Computed values

* Mg2HgGe [Fm-3m, No. 225]: PBEsol (remark: without LO-TO splitting) highest zone-center phonon frequency 200 cm-1
* CaCd2La [Fm-3m]: r2SCAN formation energy -0.43 eV/atom